First-principles data

formula, symmetry, case, theory, remark, result, measured
AuGaSe2O8, C2/m, -, MACE-MPA-0 (machine-learned potential), doubtful: it relaxed to a cell whose proportions differ from the given one's by over 8%, formation energy per atom -0.88 eV per atom, -
Al4NP2As, Cm, -, MACE-MPA-0 (machine-learned potential), without LO-TO splitting, highest phonon wavenumber at q = 0 (without LO–TO splitting) 598 cm-1, -
BaMoO4, Cmcm, on the lattice of SrMoO4, DD-PBE0, -, calculated E_g^dir 6.381 eV, "unstrained BaMoO4 (scheelite, I41/a): optical gap 4.5 eV (powder, ball-milled 5 h at 500 rpm, crystallite size 24 nm, UV-Vis absorption)"
Ca2SF2, P-3m1, +3% shear strain between [0001] and [1-100], r2SCAN+D4, without LO-TO splitting, highest phonon wavenumber at q = 0 (without LO–TO splitting) 336 cm-1, -